Calculated properties

- *HCO → *CO + *H on the Si/Ti-terminated Ti₅Si₃(0001) facet: rev-vdW-DF2 (remark: this method missed its lab check; the program warned about an electronic state) ETS − EIS, with the adsorbed reactant as initial state 1.10 eV
- reaction HI* → H* + I* on Al/Cu-terminated θ-CuAl2(101): rev-vdW-DF2 (remark: this method missed its lab check; the saddle is mainly another motion than the bond's breaking) ETS − EIS, with the adsorbed reactant as initial state 0.07 eV, Ea,app (from the gas-phase reactant) -0.23 eV
- dissociation of adsorbed MoOCl₄ into adsorbed MoCl₄ and O on I-covered, Si-terminated tetragonal MoSi₂(112) (5.6 I nm⁻²), 1.24 nm² cell: rev-vdW-DF2 (remark: this method missed its lab check on clean surfaces' barriers; the surface itself rearranges; the layer rearranges into a higher form than its reference, and a lower one may exist; the barrier may be too high, as the path starts above the reactants' lowest state; the search may have missed a lower arrangement of the layer) ETS − EIS, with the adsorbed reactant as initial state 1.60 eV
- reaction IrCl(CO)* → IrCl* + CO* on Si-terminated IrSi(011) (axes b < a < c) precovered with 2.5 Cl per nm², 1.57 nm² cell: optB88-vdW//rev-vdW-DF2 (remark: the same calculation in rev-vdW-DF2 missed its lab check on clean surfaces' barriers; an adsorbed state may be short-lived) ETS − EIS, with the adsorbed reactant as initial state 1.13 eV
- the reaction Ru(cymene)(tmm)* → Ru(CH2C(CH)CH2)(cymene)* + H* on Ru(0001) precovered with 7.5 O per nm², 1.59 nm² cell, cymene: p-cymene, tmm: trimethylenemethane: r2SCAN+rVV10//rev-vdW-DF2 (remark: the same calculation in rev-vdW-DF2 missed its lab check on clean surfaces' barriers) ETS − EIS, with the adsorbed reactant as initial state 0.48 eV
- reaction AlI* → Al* + I* on Al/Cu-terminated η2-CuAl(001) (axes b < c < a): optB88-vdW//rev-vdW-DF2 (remark: the same calculation in rev-vdW-DF2 missed its lab check) ETS − EIS, with the adsorbed reactant as initial state 0.15 eV, Ea,app (from the gas-phase reactant) -1.97 eV
- Si₂Cl₆* dissociation to SiCl₂SiCl₃* + Cl* on the (110) face of Si-terminated Mo₃Si carrying 3.0 PF₃ per nm², 1.35 nm² cell: RPBE//rev-vdW-DF2 (remark: the layer rearranges into a higher form than its reference, and a lower one may exist; the reactant is unbound in this method, so this means little) ETS − EIS, with the adsorbed reactant as initial state 1.72 eV
- reaction Ti(CH3)CpCl2* → TiCpCl2* + CH3* on Al-terminated Al3Ti(110): RPBE//rev-vdW-DF2 ETS − EIS, with the adsorbed reactant as initial state 0.58 eV
- cyclo[CH(SiI₂)CHCHCHCH]* dissociating to (Cp)* + SiI₂* on the silicon/titanium-terminated C54-TiSi₂(131) surface (axes a < b < c): rev-vdW-DF2 (remark: this method missed its lab check) ETS − EIS, with the adsorbed reactant as initial state 0.70 eV
- reaction AlH3(N(CH3)3)* → AlH3* + N(CH3)3* on Al-terminated RuAl(100) precovered with 22.3 Ru per nm², 1.07 nm² cell: rev-vdW-DF2 (remark: this method missed its lab check on clean surfaces' barriers; a bond is so stretched that an adsorbate may be little more than its pieces; the program warned about an electronic state; a pose with a barely broken bond is lower; an adsorbed state may be short-lived; it may split as it lands; the layer has a lower arrangement that the search missed; the layer is metastable) ETS − EIS, with the adsorbed reactant as initial state 1.71 eV
- the reaction CH3CH2I* → CH3CHI* + H* on Ir(111) precovered with 11.6 F per nm², 1.03 nm² cell: rev-vdW-DF2 (remark: this method missed its lab check on clean surfaces' barriers) ETS − EIS, with the adsorbed reactant as initial state 0.76 eV, ETS − E(separately adsorbed products) 0.87 eV, change in apparent activation energy relative to the clean surface, both measured from the gas phase -1.25 eV
- the reaction SiHCl3* → SiCl3* + H* on Ni/Si-terminated NiSi(010) (axes b < a < c): RPBE//rev-vdW-DF2 (remark: the reactant is unbound in this method, so this means little; the top lies below the separated reactants or products) ETS − EIS, with the adsorbed reactant as initial state -0.02 eV
- CH₃OH* dissociation into CH₃O* + H* on the Rh(111) surface at an acac coverage of 1.3 nm⁻², 1.57 nm² cell, acac: acetylacetonate: rev-vdW-DF2 (remark: this method missed its lab check on clean surfaces' barriers) ETS − EIS, with the adsorbed reactant as initial state 0.92 eV, ETS − E(separately adsorbed products) 0.95 eV
- reaction HI* → H* + I* on Mo(110) precovered with 2.3 (Cp) per nm², 1.75 nm² cell: r2SCAN+rVV10//rev-vdW-DF2 (remark: the same calculation in rev-vdW-DF2 missed its lab check on clean surfaces' barriers; the saddle is mainly another motion than the bond's breaking) ETS − EIS, with the adsorbed reactant as initial state 0.04 eV, ETS − E(separately adsorbed products) 2.86 eV
- the reaction SiH3N(CH3)2* → SiH2N(CH3)2* + H* on Si-terminated MnP-type RhSi(011) (axes b < a < c) precovered with 12.6 Si per nm², 1.58 nm² cell: RPBE//rev-vdW-DF2 (remark: the search may have missed a lower arrangement of the layer; the reactant is unbound in this method, so this means little) ETS − EIS, with the adsorbed reactant as initial state 0.47 eV
- reaction HfCpNCl* → HfNCl* + (Cp)* on Hf/N-terminated HfN(100): RPBE//rev-vdW-DF2 (remark: the saddle has no imaginary mode on a rigid slab; close to its periodic image, so may depend on the cell's size; the barrier may be too low, as DFT didn't follow the whole path; DFT didn't follow the whole path) ETS − EIS, with the adsorbed reactant as initial state 1.66 eV